Calculated properties

Calculations on In2GaBSb4 (Pm) with DFT-PBEsol yield a mean distance from the B site to its 4 nearest neighbours of 2.366 Å.

Calculations on monoclinic InB5N6 (#8) with DFT-r2SCAN yield a mean distance from the B site to its 4 nearest neighbours of 1.669 Å.